Calculated properties

Mg₂LaSmCu₄ (P6̄m2), +1% uniaxial strain along [0001], other dimensions held by DFT-HSE06 -> calculated electronic band gap 0.00 eV